{"formula": "nickel monosilicide", "sg": "No. 62", "case": "MnP-type structure, axes b < a < c, in hydrostatic tension", "xc": "r2SCAN meta-GGA", "remark": "past the first instability in r2SCAN", "minimum Ni–Ni distance at maximum stress among atoms that are neighbors in the unstrained crystal [Å]": 2.76, "longest Ni–Ni bond length at peak stress (bonds as defined in the unstrained crystal) [Å]": 3.30, "minimum Ni–Si distance at maximum stress among atoms that are neighbors in the unstrained crystal [Å]": 2.46, "maximum Ni–Si bond length at peak stress (bonds as defined in the unstrained crystal) [Å]": 2.67, "minimum Si–Si distance at maximum stress among atoms that are neighbors in the unstrained crystal [Å]": 2.95, "longest Si–Si bond length at peak stress (bonds as defined in the unstrained crystal) [Å]": 2.95}